BaAg<sub>2</sub>GeS<sub>2</sub>Te<sub>2</sub> [C2] / r2SCAN+SOC / electron effective mass 0.57 m0
CaSnTe2 [P4/mmm] / PBEsol (remark: doubtful: the gap is so narrow that the bands may be inverted) / electron effective mass 0.08 m0